DFT results

When a sheet of NbMoSe2Te2 in Cm (1 layer) is calculated with r2SCAN+D3(BJ), the energy of formation is -0.5 eV per atom.
When Sb5Se8 in F-43m is calculated with r²SCAN, the energy of formation is -0.2 eV per atom.
When trigonal Y<sub>3</sub>PSe<sub>2</sub> in P-3m1 is calculated with r²SCAN, the energy of formation is -2.1 eV per atom.
When Cs2Hg3Ge2S8 in P-1 is calculated with PET-OMAD-S (machine-learned potential), the energy of formation is -0.6 eV per atom.
We ran GGA-PBEsol on SiGeC4N8 in P-43m (remark: doubtful: two programs disagree under PBEsol) and found that its energy of formation is 0.0 eV per atom.
We ran r2SCAN+D3(BJ)-ATM on TiCu2 in Cmcm and found that its energy of formation is -0.1 eV per atom.
In the lab, In2Te5 (phase not stated) shows a formation enthalpy of -191.7 kJ/mol. When In2Te5 in C2/m is calculated with PET-OMAD-S+D3(BJ) (machine-learned potential), the energy of formation is -0.2 eV per atom.
When tetragonal Hf<sub>2</sub>Ni<sub>2</sub>Au in P4/mbm is calculated with PET-OMat-S (machine-learned potential), the energy of formation is -0.6 eV per atom.
When TaNbNi2Pt2 in Pmm2 is calculated with MS-PBEl (remark: doubtful: it includes the strain energy of another functional's geometry), the energy of formation is -0.5 eV per atom.
When Sr2IrCd2 in C2/m is calculated with GGA-PBEsol, the energy of formation is -0.2 eV per atom.
When Sc2Se in Pnma is calculated with r2SCAN+D3(BJ)-ATM, the energy of formation is -1.2 eV per atom.
We ran r2SCAN+D3(BJ) on tetragonal CdHgZn<sub>6</sub>Se<sub>8</sub> in P-42m and found that its energy of formation is -0.7 eV per atom.
When monoclinic Sn<sub>3</sub>Ge<sub>5</sub>Te<sub>8</sub> in Cm is calculated with rev-vdW-DF2, the energy of formation is -0.1 eV per atom.
We ran WC on hexagonal Mg<sub>3</sub>BN<sub>3</sub> in P6<sub>3</sub>/m (remark: doubtful: it includes the strain energy of another functional's geometry) and found that its energy of formation is -1.0 eV per atom.
When orthorhombic MgSc<sub>5</sub>Ni<sub>6</sub> in Immm is calculated with PET-OMat-S (machine-learned potential), the energy of formation is -0.5 eV per atom.
When monoclinic MgLa<sub>2</sub>Y in C2/m is calculated with GGA-PBEsol (remark: doubtful: it relaxed to a cell whose proportions differ from the given one's by over 8%), the energy of formation is 0.0 eV per atom.
When triclinic PdAg<sub>2</sub>GaF<sub>6</sub> in P-1 is calculated with r2SCAN+SOC (remark: doubtful: it includes the strain energy of another functional's geometry), the energy of formation is -1.8 eV per atom.
We ran MACE-MPA-0 (machine-learned potential) on orthorhombic Hf<sub>2</sub>TaTiV<sub>4</sub>Ge<sub>4</sub> in Amm2 and found that its energy of formation is -0.5 eV per atom.
We ran r²SCAN on monoclinic Fr3HBrF in No. 12 and found that its energy of formation is -1.6 eV per atom.
When rhombohedral MnCo<sub>4</sub>Te<sub>6</sub> in R-3 is calculated with r²SCAN (remark: not the ground state; doubtful), the energy of formation is -0.1 eV per atom.
When tetragonal MgZn<sub>3</sub>O<sub>4</sub> in I4/mmm is calculated with HSE, the energy of formation is -1.8 eV per atom.
When tetragonal Ti<sub>3</sub>Ni<sub>2</sub> in P4/mmm is calculated with r²SCAN, the energy of formation is -0.3 eV per atom.
We ran r²SCAN on triclinic Pt<sub>4</sub>Cu<sub>5</sub>Al in P-1 and found that its energy of formation is -0.4 eV per atom.
We ran AM05 on orthorhombic Y<sub>3</sub>RhPd<sub>2</sub>InSn<sub>2</sub> in Amm2 (remark: doubtful: it includes the strain energy of another functional's geometry) and found that its energy of formation is -0.9 eV per atom.
Experiment gives Cr3Si (Pm-3n) a formation enthalpy of -30 kcal/mol (298 K). We ran revTPSS on cubic Cr<sub>3</sub>Si in Pm-3n (remark: doubtful: it includes the strain energy of another functional's geometry) and found that its energy of formation is -0.4 eV per atom.
When monoclinic Sc<sub>6</sub>Ge<sub>2</sub>PTe<sub>3</sub> in C2/m is calculated with HSE (remark: doubtful: it includes the strain energy of another functional's geometry), the energy of formation is -1.3 eV per atom.
When orthorhombic GeSi<sub>3</sub> in Pmmn is calculated with LDA, the energy of formation is 0.0 eV per atom.
We ran GGA-PBEsol on hexagonal Sc<sub>4</sub>GeN<sub>3</sub> in P6<sub>3</sub>/mmc and found that its energy of formation is -1.8 eV per atom.
When tetragonal MnAlSi in I4mm is calculated with rVV10, the energy of formation is -0.4 eV per atom.
We ran GGA-PBEsol on monoclinic Sc<sub>6</sub>Mn<sub>3</sub>AlGa<sub>2</sub>C<sub>3</sub> in C2/m and found that its energy of formation is -0.5 eV per atom.
When tetragonal BaSrCa<sub>2</sub>Te<sub>8</sub> in P422 is calculated with GGA-PBEsol, the energy of formation is -1.1 eV per atom.
We ran GGA-PBEsol on rhombohedral YAuO<sub>2</sub> in R-3m and found that its energy of formation is -2.3 eV per atom.